DFT results

We ran HSE06 on r²SCAN geometries on a Ga atom (with a share of the trapped electrons; neighbours O at 1.88, 1.99, 2.09 and 2.11 Å; nearest metal Zn at 2.41 Å; 4.67 Å from the defect) at interstitial H (charge -1; as a hydroxyl; nearest metals Zn at 2.5 Å, Zn at 2.6 Å, In at 2.6 Å, In at 2.8 Å and Ga at 2.9 Å) in InGaZnO$_4$ in the amorphous phase (remark: such values missed their lab check; a learned potential made the glass; metals trap two of the electrons, and in HSE06 such forms are almost never as stable as charge +1; includes a lasting rearrangement of the glass) and found that its quadrupole coupling C_Q of ⁷¹Ga is -25.2 MHz and its field-gradient asymmetry η is 0.20.